Calculated properties

crystal & space group & case & method & substitution energy [eV] \\
\hline
orthorhombic perovskite strontium stannate & Pnma & substitutional Ba on the Sr site, 1 in every 8 substituted & DFT-PBEsol & 0.3 \\